DFT results

triclinic InGa7As7Se (space group P1, no. 1), two solute atoms far from each other by PBE => calculated gap between filled and empty levels 0.000 eV
Ca2Mg4AsBi3 (space group P3m1), neutral Bi vacancy (site 3 of 3), 30-atom cell by HSEsol => calculated gap between filled and empty levels 0.000 eV, largest spin moment on one atom 0.027 μB
trigonal In2GaN3 (space group P3m1, no. 156), substitutional Hg on the In site (site 1 of 2), 1/8 substitution by MS2 => calculated gap between filled and empty levels 0.000 eV
orthorhombic SnO2 (tin(IV) oxide) (space group Pbca, no. 61), neutral vacant Sn site, 48-atom supercell by HSE06+D3(BJ)-ATM => calculated gap between filled and empty levels 0.757 eV, net spin moment of the cell 4 μB, largest spin moment on one atom 0.753 μB
monoclinic Sc4YN5 (space group C2/m, no. 12) by PBE => calculated gap between filled and empty levels 0.046 eV
monoclinic ordered Sn0.4Ge0.6Se0.6Te0.4 (space group Cm, no. 8), neutral Sn antisite on the Ge site (site 1 of 3), 30-atom supercell by HSE06@PBE (remark: doubtful: the step to a band edge, which was taken from another method's bands, may not hold here) => calculated gap between filled and empty levels 0.196 eV
Ga5AlAs6 (space group R3), neutral As-on-Al antisite, 48-atom cell by PBE => calculated gap between filled and empty levels 0.000 eV
triclinic Bi5SbSeTe8 (space group P1, no. 1) by PBE+D3(BJ) => calculated gap between filled and empty levels 0.181 eV
trigonal BaMg2Bi2 (space group P-3m1, no. 164), substitutional In on the Mg site, 16.7% In doping, +1.5% biaxial strain in the (0001) plane by PBE => calculated gap between filled and empty levels 0.000 eV
tetragonal ordered Sn0.0625Ge0.0625Si0.875 (space group P-42m, no. 111), neutral vacant Si site (site 5 of 5), 32-atom supercell by PW91 => calculated gap between filled and empty levels 0.000 eV
YSc2N3 (space group Pmmm), C substituting for N (site 2 of 4), 1 in 12 by LDA => calculated gap between filled and empty levels 0.000 eV
orthorhombic GeS (space group Pnma), In substituting for Ge, 25% In by rev-vdW-DF2 => calculated gap between filled and empty levels 0.000 eV
MoSTe, neutral vacant Mo site in a sheet, with +1% equibiaxial in-plane strain applied to a 36-atom cell by HSE06 => calculated gap between filled and empty levels 0.469 eV
monoclinic ordered WS0.25Se1.75 (space group Pm, no. 6), neutral vacant W site (site 2 of 4), 24-atom supercell by rev-vdW-DF2 => calculated gap between filled and empty levels 0.069 eV
Mo4Se3Te5 (space group P3m1), In substituting for Mo (site 1 of 4), 1 in 12 by rev-vdW-DF2 => calculated gap between filled and empty levels 0.000 eV
monoclinic InCu3O2 (space group P2, no. 3) by PBE => calculated gap between filled and empty levels 0.000 eV
ε-indium(II) selenide, substitutional Bi on the Se site (site 1 of 2), Bi doping level: 25% by r2SCAN => calculated gap between filled and empty levels 0.000 eV
rhombohedral InAlAsBi (space group R3m, no. 160), substitutional Si on the As site, 1/7 substitution by PBEsol => calculated gap between filled and empty levels 0.000 eV
orthorhombic AsSbSe3 (space group Pnma, no. 62), neutral Se antisite on the Sb site, 40-atom supercell by LDA => calculated gap between filled and empty levels 0.000 eV
hexagonal MoAsI (space group P63mc, no. 186) by LDA => calculated gap between filled and empty levels 0.000 eV
trigonal TlIn3N4 (space group P3m1, no. 156) by HSE06 => calculated gap between filled and empty levels 0.118 eV
layered α-lithium aluminium oxide, substitutional Pb on the Al site, +1% biaxial strain in the (0001) plane (cubic {111}), 1 in 13 substituted by HSE06@PBE => calculated gap between filled and empty levels 1.232 eV, net spin moment of the cell 1 μB, largest spin moment on one atom 0.255 μB
SiS2-type beryllium dibromide, neutral vacant Br site, 30-atom supercell by PBEsol+D3(BJ) => calculated gap between filled and empty levels 1.473 eV
triclinic AlGe10Si (space group P1, no. 1), two solute atoms far from each other by r2SCAN+rVV10 => calculated gap between filled and empty levels 0.000 eV
orthorhombic ordered TlSe0.125S0.5Te0.375 (space group Cmm2, no. 35) by PBEsol => calculated gap between filled and empty levels 0.000 eV
trigonal ordered Ga1.5Al0.5NP (space group P3m1, no. 156), substitutional C on the N site (next to 3 Al and 1 Ga), 1/8 substitution by HSE06 => calculated gap between filled and empty levels 0.000 eV
monoclinic ordered In0.6Ga0.4As0.6Sb0.4 (space group Cm, no. 8), neutral In antisite on the Sb site (next to 4 In), 30-atom supercell by HSEsol (remark: doubtful: the moment doesn't fit the electron count, so bands are partly filled on this k-mesh) => calculated gap between filled and empty levels 0.000 eV, net spin moment of the cell 1.492 μB, largest spin moment on one atom 0.180 μB
CdHgSeTe (space group R3m) by HSE03 => calculated gap between filled and empty levels 0.096 eV
trigonal Ge2Si (space group P3m1, no. 156), neutral vacant Ge site (next to 1 Ge and 3 Si), 24-atom supercell by PBE => calculated gap between filled and empty levels 0.000 eV
trigonal ordered Cd0.25Zn0.75S (space group P3m1, no. 156), substitutional Bi on the S site (site 4 of 8), Bi doping level: 12.5% by PBEsol => calculated gap between filled and empty levels 0.000 eV
NiBrI (space group R3m), S substituting for Br, 1 in 8 by PBE+D3(BJ) (remark: doubtful: the moment doesn't fit the electron count, so bands are partly filled on this k-mesh) => calculated gap between filled and empty levels 0.000 eV
GeSi2 (space group Cm), As substituting for Si (site 8 of 8), 1 in 16 by PBEsol => calculated gap between filled and empty levels 0.000 eV